DFT results

Li₂AgAl (F-43m), neutral antisite silver on the lithium sublattice (next to 4 Al and 4 Li), 32-atom cell, from the pure elements by SCAN (remark: doubtful: it includes the strain energy of another functional's geometry) → formation energy -0.05 eV
CuInSe₂ (P3m1), (11-20)-oriented surface, 6.1 Å film by PET-MAD-S 1.6 (machine-learned potential) → surface energy 0.36 J/m2
TaC, (001)-oriented slab, about 11 Å thick, with Hf for the outermost Ta by revPBE → work function 3.14 eV
SnGeSb₂Se₂Te₃ (Cm), (010)-oriented surface, 5.9 Å film by rev-vdW-DF2 → electron affinity 3.81 eV
HfGeSe3S, sheet by PBE → theoretical band gap 0.00 eV
MgGeO3 (C2/m), (100) surface, 16.0 Å film by MACE-MPA-0+D3(BJ) (machine-learned potential) → surface energy 1.12 J/m2
Al5InAs5P (Cm) by PET-OMat-S (machine-learned potential) → volume 23.9 Å³/atom
EuCo₂Al₉ (P6/mmm), neutral cobalt vacancy, 24-atom cell by PBE → mean outward shift of the defect site's first shell of neighbours -0.009 Å, largest shift of a host atom 0.137 Å